First-principles data

compound & symmetry & system & method & remark & result \\
\hline
TiBi$_{2}$FeO$_{6}$ & #148 & (0001)-plane biaxial strain: -1.5% & r²SCAN & - & average volume per atom 12.2 Å^3/atom \\
ZnHgSSe & #156 & - & TASK & - & computed direct band gap 1.332 eV \\
InLiO2 & P63/mmc & - & MACE-MPA-0 (machine-learned potential) & - & average volume per atom 14.0 Å^3/atom \\
NiAg$_{2}$Cu$_{2}$Ir$_{2}$ & #1 & Cm ordering, 82% unlike pairs & GGA-PBEsol & - & DOS within ~0.4 eV of E$_{F}$ 1.126 states/eV per atom \\
MnFe & P4/nmm & - & BEEF-vdW & - & computed band gap 0.00 eV \\
TiTe$_{3}$ (titanium tritelluride) & #123 & (110)-plane biaxial strain: +1% & r²SCAN & - & net magnetization 0.48 μ_B/atom \\
LaSb$_{2}$O$_{4}$Cl & #123 & - & HSE & - & average volume per atom 16.6 Å^3/atom \\
InPS$_{3}$ & #71 & - & HSE & - & mass density 3.095 g/cm³; average nearest-neighbor distance 2.260 Å; lattice parameter along the a axis 7.148 Å; cell length b 8.102 Å; c-axis lattice parameter 8.966 Å; mean distance between the indium site and the 13 closest atoms 3.588 Å \\
monoclinic fergusonite lutetium niobate & - & (001)-plane biaxial strain: +1.5% & GGA-PBEsol & - & distance from Lu to its farthest first-shell neighbor 2.378 Å; strain component in the direction normal to (001) -1.454 % \\
In$_{3}$BN$_{4}$ & #44 & - & HSE & doubtful: the result may have an error that comes from the set-up or the analysis & average first-shell bond length around the In site 2.189 Å \\
HfNb$_{2}$Si$_{2}$C$_{5}$ & #156 & - & PET-OMat-S (machine-learned potential) & - & bulk modulus B 176 GPa \\
Ti2Cr6C4AsP3 & Cm & - & HSE & doubtful: it includes the strain energy of another functional's geometry & ΔE$_{f}$ -0.29 eV per atom \\